DFT results

crystal & system & functional & remark & ¹⁷O a$_{iso}$ [MHz] & principal ¹⁷O hyperfine coupling constant of smallest magnitude [MHz] & principal ¹⁷O HFCC (middle in magnitude) [MHz] & ¹⁷O hyperfine coupling A$_{zz}$ (largest-magnitude principal value) [MHz] \\
\hline
InGaZnO$_4$ in a low-density amorphous state at 5.53 g/cm³ & O atom (neighbours Ga at 1.83 Å (which has 4 O), Zn at 2.00 Å (5 O), In at 2.12 Å (4 O); 2.41 Å from the defect) at an O vacancy holding one H (charge 0; as H on metal; the missing O was bonded to 1 In and 2 Ga; nearest metals Ga at 1.7 Å, In at 2.3 Å, Ga at 2.5 Å, Ga at 3.5 Å and Zn at 3.6 Å) & LAK on r2SCAN geometries & not checked against measurements; a learned potential made the glass; it may ionize in a larger cell; this form is never the stable one in HSE06 & -54.2 & -44.2 & -44.4 & -73.9 \\